gas-phase reaction Mo(PhEt)2 → Mo(cyclo[C(CH2)CHCHCHCHCH])(PhEt) + CH3, PhEt: ethylbenzene by a collision-limit estimate on PBE0-D3(BJ) with Lindemann falloff (remark: not checked against measurements) => log10 of an upper bound on the rate constant in s⁻¹ (300 °C, in 100 Pa of N2) -8.4
amorphous InGaZnO4, Zn atom (bonded to 4 O; 2.78 Å from the defect) at an O vacancy holding two H (charge +2; as one H on metal and a hydroxyl; the missing O was bonded to 1 In, 1 Ga and 1 Zn; nearest metals Zn at 1.9 Å, Ga at 2.0 Å, In at 2.5 Å, Ga at 2.7 Å and Ga at 3.1 Å) by LAK on r2SCAN geometries (remark: such values missed their lab check; a learned potential made the glass) => quadrupole coupling C_Q of ⁶⁷Zn -19.5 MHz
Hf0.5Zr0.5O2:N in the monoclinic P21/c phase, N on 9.38% of the anion sublattice, compensating V_O on 4.69% of sites, fully relaxed, single Hf16Zr16O55N6 SQS by GGA-PBEsol (remark: not checked against measurements) => mean optical permittivity 5.38
antipolar Pbca HfO2 (010) slab in vacuum (6 cation layers), indices based on a 10.0 × 5.2 × 5.0 Å unit cell, -1.5% in-plane biaxial strain, no adsorbates by r2SCAN+rVV10 (remark: not checked against measurements) => mean bond length in cation layer 1 (counted from the surface, mean of both faces) 2.052 Å, mean bond length in cation layer 2 (counted from the surface, mean of both faces) 2.114 Å, mean bond length in cation layer 3 (counted from the surface, mean of both faces) 2.122 Å
amorphous In-Ga-Zn oxide (In:Ga:Zn = 3:1:1), O atom (neighbours Zn at 1.95 Å (which has 4 O), In at 2.14 Å (5 O), In at 2.17 Å (5 O), In at 2.33 Å (6 O); 2.84 Å from the defect) at an O vacancy (charge +1; the missing O was bonded to 3 In and 1 Zn; nearest metals In at 2.1 Å, In at 2.3 Å, Zn at 2.6 Å, In at 2.7 Å and Zn at 2.9 Å) by HSE06 on r2SCAN geometries (remark: not checked against measurements; a learned potential made the glass; it may ionize in a larger cell; this form is never the stable one in HSE06) => isotropic ¹⁷O hyperfine coupling -126 MHz, principal ¹⁷O hyperfine value (smallest in size) -117 MHz, principal ¹⁷O hyperfine value (middle in size) -118 MHz, principal ¹⁷O hyperfine value (largest in size) -144 MHz
Sc-substituted m-phase ZrO2 (P21/c) with a Sc cation fraction of 6.25% and a compensating O-vacancy fraction of 1.56%, Zr30Sc2O63 SQS supercell, one configuration, matched to the polar phase's (001) plane at -1% biaxial strain, own lowest-energy orientation by r2SCAN+rVV10 => mean Bader charge of Sc 2.11 e, mean Bader charge of Zr 2.67 e, mean Bader charge of O -1.34 e
entrance-channel complex of the gas-phase CuCl + CH3OH → Cu(CH3O) + HCl protolysis, in the singlet electronic state by ωB97X-D3(BJ) => entropy at 298 K and 1 bar relative to the separated reactants -129.6 J/(mol K), total Hirshfeld charge on the first reactant's atoms -0.21 e
NH2NH* → NH2N* + H* on Ru(0001) by rev-vdW-DF2 => N-H distance in the transition state (breaking bond) 1.47 Å, magnitude of the transition state's imaginary frequency (rigid slab) 1251 cm-1, net Bader charge on the adsorbate in the transition state -0.38 e, zero-point correction to the forward barrier -0.21 eV
amorphous mixed oxide of indium, gallium and zinc in the atomic proportions 1:3:6, O atom (neighbours Ga at 1.87 Å (which has 4 O), Ga at 1.97 Å (5 O), Ga at 2.01 Å (5 O); 3.34 Å from the defect) at an O vacancy (charge +1; the missing O was bonded to 1 In, 1 Ga and 2 Zn; nearest metals Zn at 1.8 Å, Zn at 1.9 Å, Ga at 2.3 Å, In at 2.5 Å and Zn at 2.8 Å) by r²SCAN (remark: not checked against measurements; a learned potential made the glass; this form is never the stable one in HSE06) => isotropic ¹⁷O hyperfine coupling -43.3 MHz, principal ¹⁷O hyperfine value (smallest in size) -36.0 MHz, principal ¹⁷O hyperfine value (middle in size) -36.1 MHz, principal ¹⁷O hyperfine value (largest in size) -57.8 MHz
amorphous Si3N4 surface with 4.3 NH2 nm⁻² and 4.3 NH nm⁻², reaction N-H* + Hf(NMe2)4 → N-Hf(NMe2)3* + HNMe2 (Hf(NMe2)4 = tetrakis(dimethylamido)hafnium) at a full inhibitor layer of trichloro(propyl)silane (bound by Si(nPr)Cl3 + H* → SiC3H7Cl2* + HCl; 2.6 per nm²), 1.16 nm² surface unit cell, gas-phase pressure of 10 Pa by transition-state theory on optB88-vdW//r2SCAN+rVV10 (remark: not checked against measurements; an unconfirmed saddle; its edge-sharing tetrahedra may be unusually reactive; one patch of a glass that a learned potential made; the slab has a lower form; with estimated vibrations) => Arrhenius activation energy of the reaction from the adsorbed state (250 °C) 2.49 eV, log10 of the rate constant of the reaction from the adsorbed state in s⁻¹ (250 °C) -15.4, log10 of the reverse rate constant in s⁻¹ (250 °C) 8.5, log10 of the reaction probability per collision (250 °C) -25.1
amorphous In-Ga mixed oxide with a molar In-to-Ga ratio of 1:5, In atom (bonded to 6 O; 3.99 Å from the defect) at interstitial H (charge -1; as a hydroxyl; nearest metals Ga at 2.5 Å, In at 2.5 Å, Ga at 2.5 Å, Ga at 2.8 Å and In at 2.9 Å) by r²SCAN (remark: not checked against measurements; a learned potential made the glass; metals trap two of the electrons, and in HSE06 such forms are almost never as stable as charge +1; without the cell's charged background, about 0.2 eV higher per unit of positive charge; with the core hole its sign may differ) => initial-state In 1s binding-energy shift (relative to its element's mean in the defect-free film) -0.30 eV, initial-state In 1s binding-energy shift (relative to the same atom without the defect) 0.02 eV
the reaction BH* → B* + H* on Rh(111) precovered with 13.9 F per nm², 1.01 nm² cell by r2SCAN+rVV10//rev-vdW-DF2 (remark: the same calculation in rev-vdW-DF2 missed its lab check on clean surfaces' barriers; an adsorbed state may be short-lived; only an estimate, as no saddle converged; the slab's lower magnetic state isn't used) => activation barrier from the adsorbed reactant 1.91 eV
bixbyite In2O3 (Ia-3), interstitial Mn, in the lowest form on its migration path by GGA-PBEsol (remark: depends on the cell's size; a rival form or path lies close; not checked against measurements) => relaxation volume (charge +3, Fermi level at the valence band top) 13.1 Å³, relaxation volume (charge +3, Fermi level at the conduction band bottom) 29.1 Å³
gaseous CuCp(OH2) by PBE0-D3(BJ) => shortest Cu-C distance (centre to ligand) 1.994 Å, longest Cu-C distance (centre to ligand) 2.561 Å, Cu-O distance (centre to ligand) 1.960 Å, intrinsic atomic orbital charge on the central Cu 0.72 e, Bader charge on the central Cu 0.51 e
asymmetric 48.2° grain boundary (5 -7 1)/(-1 -1 1) (Σ15) in fcc Cu by r²SCAN => excess volume per area 0.24 Å, shortest Cu-Cu distance 2.30 Å
hydroxyl-terminated α-Al2O3(0001) at a bridging OH coverage of 15.3 nm⁻², C atom (in a molecule with no bond to the surface; bonded to 3 H and C) of intact adsorbed EtOH, θ = 0.73 nm⁻² by PBEsol ΔSCF on r2SCAN+rVV10 geometries => core-level C 1s binding energy (from the vacuum level of the adsorbate-free surface, calibrated to one measured line) 289.74 eV
O-deficient site (V_O) with added N close to the a-Al2O3/a-InGaZnO4 interface, in the amorphous InGaZnO4, 1.6 Å away from interface 2 by HISS (remark: one site in one model; shallow levels aren't counted; includes a wider rearrangement of the stack) => stable charge with the Fermi level at the VBM of amorphous InGaZnO4 4 e, stable charge with the Fermi level at the CBM of amorphous InGaZnO4 -1 e
Si(100)-(2×1):F with F–Si–Si–F dimers, surface F atom (bonded to Hf of the adsorbate; 0.2 Å below the adsorbate-free surface's top heavy atom) beside reacted HfCl4 (split into Cl3FHf (with F from the slab, on F) and Cl (on Si)), θ = 0.85 nm⁻² by r2SCAN ΔSCF on r2SCAN+rVV10 geometries (remark: its lab check passed, but had no case like this; other products may be lower) => core-level F 1s binding energy (from the vacuum level of the adsorbate-free surface, calibrated to one measured line) 690.76 eV
nitrided SiO2 on the 4H-SiC{0001} faces, Si atom (bonded to 1 H at 1.75 Å and 3 C at 1.82 to 1.86 Å; bonded to the added H; 6.0 Å into the 4H-SiC from the interface at the Si face (0001) of 4H-SiC) at interstitial H (charge +1; 4.5 Å into the 4H-SiC from the interface at the Si face (0001) of 4H-SiC) in a stack by HSE06 (remark: one small model of the interface) => intrinsic-atomic-orbital (IAO) charge of Si (ground state) 1.11 e
AlNi (Pm-3m), tensile axis ∥ [111], all other σ_ij = 0 by r²SCAN (remark: past the first instability in r2SCAN) => lowest phonon frequency (over a small supercell's wavevectors without the translations, negative if imaginary, at 15% tensile strain) -1.42 THz, lowest phonon frequency (over a small supercell's wavevectors without the translations, negative if imaginary, at 17.5% tensile strain) -1.81 THz
the gas-phase dissociative electron attachment e⁻ + RuOF4 → RuOF3 + F⁻ by CCSD(T)//ωB97X-D3(BJ) (remark: not checked against measurements; some of this molecule's thresholds have a large triples correction) => thermochemical threshold energy at 0 K -0.35 eV
C at the Rh(111)/β-Si3N4(0001) coincidence interface, area per solute 1.56 nm², supercell with 25:3 surface cells, rotation angle 30°, in-plane strains in Si3N4 of 2% and 2% by RPBE (remark: not checked against measurements; an idealized interface, with no sites tried inside the Si3N4) => segregation energy from an interstitial site in bulk Rh (negative if bound) (most stable site) -0.86 eV
the gas-phase dissociative ionization e⁻ + ReO(NMe2) → ReO⁺ + NMe2 + 2 e⁻ by B2GP-PLYP-D3(BJ)//ωB97X-D3(BJ) (remark: not checked against measurements; a ground state's spin is unsure) => thermochemical threshold energy at 0 K 12.87 eV
a-SiCN:H with 39 at.% H (modeled as Si36N22C28H54), reaction Si-N + CH3OH → Si-OCH3 + H-N of one molecule with one Si-N bond, one typical site: 1.76 Å bond, attacked Si with 4 N neighbors, leaving N with 1 H and 2 Si neighbors, angles to the bond 112° and 113° by rev-vdW-DF2 on r2SCAN+rVV10 geometries (remark: not checked against measurements; the glass is a bond-switching model) => energy of the molecule beside the bond before it reacts (relative to the free gas and the empty glass) -0.62 eV